Simulation summary

At the r²SCAN on r²SCAN+rVV10 geometries level, a surface Rh atom (bonded to 9 Rh, and to C of the adsorbate; 0.1 Å above the adsorbate-free surface's top heavy atom; one of 2 alike) beside intact adsorbed CH2 on bare Rh(111) (coverage 1.01 per nm²) (remark: at best metastable, as a reacted form is lower) shows a ground-state q_Bader(Rh) of 0.06 e and a QTAIM charge of Rh in the presence of the core hole, including the hole's charge of -0.07 e.